| compound | space group | case | functional | remark | result |
|---|---|---|---|---|---|
| Y2Ni4AlGe3 | P-4m2, No. 115 | under uniaxial strain of -3% in the [100] direction | SevenNet-0 (machine-learned potential) | - | energy relative to the unstrained cell 3.245 meV/atom; uniaxial stress, positive in tension -2.097 GPa |
| WCo4Al | F-43m, No. 216 | - | HSE03 | doubtful: the cell isn't fully relaxed | volume 12.8 Å³ per atom |
| BaLaAlO4 | I4mm, No. 107 | with the lattice vectors of BaLaFeO4 | DFT-r2SCAN | - | calculated smallest direct gap 3.550 eV |
| Ca2MgCu2 | Immm, No. 71 | - | DFT-PBEsol | - | density of states within about 0.2 eV of the Fermi level 0.597 states/eV per atom; shear modulus (Hill average) 19.41 GPa; Young's modulus (Hill average) 50.67 GPa; Poisson's ratio (Hill average) 0.305; longitudinal speed of sound in a polycrystal 4.470 km/s; transverse speed of sound in a polycrystal 2.368 km/s |